Q: What does r2SCAN give for ScIn₃GaN₅ [No. 160] (under biaxial strain of -2.25% in the (0001) plane) (remark: without LO-TO splitting)?
A: The top optical phonon is 709 cm-1.